According to hybrid DFT (HSE06), BaAs2O6 in C2/c has a calculated smallest direct band-gap energy Eg,dir of 5.00 eV and a calculated Eg^SOC of 5.00 eV.

According to r2SCAN+U, Li4GaCr3O8 in P2/m has a largest atomic magnetic moment of 2.43 μB, a magnetic polarization J of 0.00 T and an energy of the lowest non-ferromagnetic order relative to the ferromagnetic state of -33 meV per magnetic atom.

According to DFT (r2SCAN), AuBe5-type HfNi5 has a V/N of 12.0 Å^3/atom.

According to phonons at Γ and the response to a field (r2SCAN), Li2ZnSiTe4 in I-42m has an ε_static as supplied to AMSET of 8.8 and an effective polar phonon energy of 29 meV.

At the DFT (r2SCAN) level, a (11-22) slab of Ta5Al3C in P6_3/mcm shows a surface formation energy of 2.58 J/m2.

At the a photodiode's simulation (drift-diffusion, with HSE06's gap and AMSET on r2SCAN's bands) level, HgZn2Te3 in Cc shows a PD bandwidth of 9.40 GHz, a η × f_3dB of 9.40 GHz, a saturation photocurrent density of 970.6 A/cm² and a quantum efficiency at a wavelength of 355 nm of 100 %.

According to hybrid DFT (HSE06), Ca3Ga3TaSi2O14 in P321 has a net magnetic moment μ of 0.00 μB per atom.

At the DFT (r2SCAN) level, HoMnAl in Imma shows a V/N of 19.6 Å^3/atom.

At the DFT (r2SCAN) level, Sm3MnAlS7 in P63 shows a phonon MFP at 50% of cumulative κL at 300 K from the Boltzmann transport equation with r2SCAN of 50.8 nm and a Γ_4ph/Γ_total of heat-carrying phonons at 300 K (r2SCAN, BTE) of 4.0 %.

According to DFT (r2SCAN), AgBr2 in C2/m has a r2SCAN square-wire resistivity ρ (w = 8 nm, T = 300 K, any SOC correction included) of 102.3 micro-ohm cm, a Drude scattering time τ at 300 K of 4.92 fs, a phonon-limited resistivity at 77 K from the Ziman formula (r2SCAN, including any spin-orbit correction) of 21.79 micro-ohm cm, a r2SCAN plasma frequency of 3.16 eV, a (1/ρ)(dρ/dT) of the phonon-limited resistivity at 300 K in r2SCAN with any SOC correction of 0.342 % per K and a ratio of worst-direction to best-direction resistivity in r2SCAN, after any SOC correction of 239.44.

According to DFT (r2SCAN), Sc4TeS5 in C2/m has a phonon MFP at 50% of cumulative κL at 300 K from the Boltzmann transport equation with r2SCAN of 28.2 nm and a Γ_4ph/Γ_total of heat-carrying phonons at 300 K (r2SCAN, BTE) of 6.8 %.

At the r2SCAN+U with independent particles and r2SCAN+U's gap, where absorption reaches 1 per μm level, Mg3Mo2O7 in Cc (remark: by direct transitions alone, 0.18 eV above the indirect gap) shows an optical absorption edge taken at α = 1 μm⁻¹ of 1.20 eV.